At the rVV10 level, In2AlGa5Te4S4 in Cm, #8 shows an enthalpy of mixing ΔH_mix from the P3m1 end members InGa3Te2S2 and InAl3Te2S2 of -13.89 meV per atom.